Simulation summary

HSE06 + SOC predicts that holes in PbTa2V2O11 (space group R-3m) has a thermoelectric power at 600 K and a carrier density of 1e+18 cm⁻³ of 747 μV/K, a thermoelectric power at 600 K and a carrier density of 1e+19 cm⁻³ of 549 μV/K, a thermoelectric power at 600 K and a carrier density of 1e+20 cm⁻³ of 354 μV/K and a thermoelectric power at 600 K and a carrier density of 1e+21 cm⁻³ of 179 μV/K.